crystal; space group; system; method; remark; result
rhombohedral CdAl4Sb4Se; R3m, No. 160; -1.2% axial strain in the [11-20] direction; TASK; -; hole mass (harmonic mean over directions) 0.276 m_e
Ga8Se5S3; P3m1; -; HSE06@PBE; -; calculated band gap 2.0 eV
Bi2SSe2; C2/m; -; rSCAN; doubtful: it includes the strain energy of another functional's geometry; formation energy -0.4 eV per atom
tetragonal Rb2IrCl2Br4; I4/mmm, No. 139; -; SevenNet-0 (machine-learned potential); without LO-TO splitting; highest zone-center phonon frequency 294 cm⁻¹